Computed values

Q: What does PBEsol+D3(BJ) give for Ga6In2P6SbAs (space group P1)?
A: The hole conductivity effective mass (directional harmonic mean) is 0.130 m0.

Q: What does r2SCAN meta-GGA give for Pb5S4Se (space group Immm) (remark: doubtful)?
A: The hole conductivity effective mass (directional harmonic mean) is 0.155 m0.

Q: What does DFT (PBEsol) give for Ir2FeMnLaAs12 (space group P-1)?
A: The hole conductivity effective mass (directional harmonic mean) is 0.131 m0.

Q: What does DFT (PBE) give for mercury zinc sulfide (HgZnS2) (space group P3m1)?
A: The hole conductivity effective mass (directional harmonic mean) is 0.205 m0.